At the DFT-HSE06 level, Va(N)–Cd(Ga) in gallium(III) nitride (charge +1, spin 1/2, about Cs symmetry, nucleus: Ga with 3 N at 1.89 Å, 3.24 Å from the atom with the most spin) (remark: this charge is never the stable one; the isotropic part lacks core polarization) shows an A_iso(⁶⁹Ga) of -25.9 MHz and a Ga-69 dipolar hyperfine constant A_dip (A∥ = A_iso + 2A_dip) of 19.3 MHz. At the DFT-HSE06 level, Mg(Ga)–C(O) in β-gallium(III) oxide in C2/m (charge +2, spin 1/2, on the O site with 3 Ga at a mean 1.91 Å and the Ga site with 6 O at a mean 2.00 Å, about C1 symmetry, nucleus: Ga with 3 O at 1.81 to 1.86 Å and 1 C at 2.01 Å, 2.01 Å from the atom with the most spin) (remark: the isotropic part lacks core polarization) shows an A_iso(⁶⁹Ga) of 62.8 MHz and a Ga-69 dipolar hyperfine constant A_dip (A∥ = A_iso + 2A_dip) of 15.3 MHz.